ordered Li2SnSe1.5S0.5Te [P1]
functional: PBEsol
remark: doubtful
mean Li-site bond distance (CN = 4): 2.578 Å

Li2Pb2S3 (lithium lead sulfide) [C2/m]
functional: HSE06
mean Li-site bond distance (CN = 4): 2.462 Å

Li2CdSnS3Se [Cm]
functional: HSE06
mean Li-site bond distance (CN = 4): 2.458 Å

Pd3LiAg2O6 [P2/m]
functional: r2SCAN
mean Li-site bond distance (CN = 4): 1.992 Å

ordered LiGaS1.5Se0.5 [C2]
functional: HSE06
mean Li-site bond distance (CN = 4): 2.460 Å

LiCdGaTe3 (lithium cadmium gallium telluride) [Cm]
functional: PBEsol
mean Li-site bond distance (CN = 4): 2.699 Å

Li3Ga3SSe5 [Cm]
functional: r2SCAN+D3(BJ)
mean Li-site bond distance (CN = 4): 2.583 Å